clean strained-Si (001) surface (2×1, +3.0% in-plane strain), reaction 2 Bi (top layer) → Bi2(g) + a dimer vacancy (desorption of a group V dimer) at the two atoms of one dimer (bare Bi and bare Bi), 2.51 nm² slab cell by HSE06-D3(BJ)//r²SCAN+rVV10 (remark: not checked against measurements; its electronic state is in doubt) => reaction energy including product desorption 6.50 eV
surface decomposition of NH2* to NH* + H* on the Si termination of Mo3Si(110) by r²SCAN+rVV10//rev-vdW-DF2 (remark: not checked against measurements) => energy change of the surface reaction, each species adsorbed on its own 0.48 eV
reaction RhCl(CO)2* + Si* → Rh(CO)2* + SiCl* on Si-terminated MnP-type RhSi(011) (axes b < a < c) by rev-vdW-DF2 (remark: this method puts whole depositions too far uphill) => energy change of the surface reaction, each species adsorbed on its own -0.29 eV
the reaction Ir(acac)3* → Ir(acac)2* + acac* on Ir(211), acac: acetylacetonate by rev-vdW-DF2 (remark: this method puts whole depositions too far uphill) => energy change of the surface reaction, each species adsorbed on its own -3.38 eV
clean Si(001)-(2×1) apart from the reaction site, reaction SiH2Cl* → SiHCl* + H* (decomposition of an adsorbed fragment; the group's H moves to a surface Si atom that is three or more bonds from its site, and its Si atom bonds to a surface Si atom that is two bonds from its site) at the two atoms of one dimer (Si-SiH2Cl and Si-Cl), 2.36 nm² slab cell by HSE06-D3(BJ)//r²SCAN+rVV10 (remark: not checked against measurements; a bare dimer is flat rather than buckled in some state) => reaction energy -0.53 eV, reaction energy to the product, at the best site found -0.83 eV
Mo(110) (clean surface), reaction C4H10N* → C4H9* + HN* at a full inhibitor layer of butylamine (bound by BuNH2 → C4H10N* + ½ H2; 5.9 per nm²), lateral cell area: 1.54 nm² by rev-vdW-DF2//r²SCAN+rVV10 (remark: r2SCAN+rVV10 missed its lab check on layers' densities and losses; the products may lie far above their lowest places) => heat of reaction at the DFT energy level (ΔE), to adsorbed products -0.14 eV
Ge-terminated Si(001)-(2×1), clean apart from the reaction site, with Ge as the top atomic layer, reaction PH2* → PH* + H* (decomposition of an adsorbed fragment; the group's H moves to a surface Ge atom that is two bonds from its site, and its P atom bonds to a surface Ge atom that is two bonds from its site) at the two atoms of one dimer (Ge-PH2 and Ge-H), 2.36 nm² slab cell by HSE06-D3(BJ)//r²SCAN+rVV10 (remark: not checked against measurements; a state with two lone dangling bonds may have a lower, spin-polarized form) => reaction energy 0.48 eV
amorphous Zr2Al2O7, reaction Al-O + NH3 → Al-NH2 + H-O of one molecule with one Al-O bond, at one 1.83 Å bond picked for a low transition state, with the attacked Al bonded to 5 O, and the leaving O to 2 Al and 1 Zr at angles of 111° and 127° to the bond by PBE0-D3(BJ) on r²SCAN+rVV10 geometries (remark: the same calculation in r2SCAN+rVV10 missed its lab check on reaction energies; a learned potential made the glass; other bonds change too; the search is unsure in glasses with a metal; the attacked bond doesn't fully break) => ΔE_rxn (vs. free molecule + empty glass, negative = favourable) 0.34 eV
amorphous SiO2 surface with an OH density of 4.1 nm⁻², reaction O-H* + Hf(MeCp)2Me(OMe) → O-Hf(MeCp)2(OMe)* + CH4 (Hf(MeCp)2Me(OMe) = methoxo(methyl)bis(methylcyclopentadienyl)hafnium) at a full inhibitor layer of acetic acid (bound by AcOH + OH* → C2H3O2* + H2O; 3.4 per nm²), lateral cell area: 1.45 nm² by r²SCAN+rVV10 (remark: not checked against measurements; a spectator ligand has slipped on or left its metal; one patch of a glass that a learned potential made; the slab has a lower form) => ΔE, separated reactants → adsorbed products -1.01 eV, reaction energy from the separated reactants to the separated products -0.86 eV
H abstraction from adsorbed cyclo[CCHCHCHCH] giving adsorbed cyclo[CCCHCHCH] and adsorbed H on Ni-terminated δ-Ni2Si(100) (b < a < c setting) by r²SCAN+rVV10//rev-vdW-DF2 (remark: not checked against measurements) => energy change of the surface reaction, each species adsorbed on its own 0.19 eV
decomposition of adsorbed Al(CH2CHCH2)(C2H5)2 to adsorbed Al(C2H5)2 and adsorbed CH2CHCH2 on Al/Ir-terminated IrAl(110) by RPBE//rev-vdW-DF2 (remark: this method puts whole depositions too far uphill) => energy change of the surface reaction, each species adsorbed on its own -0.62 eV
CHOH* → HCO* + H* on Cu(111) by RPBE//rev-vdW-DF2 (remark: not checked against measurements) => energy change of the surface reaction, each species adsorbed on its own -0.12 eV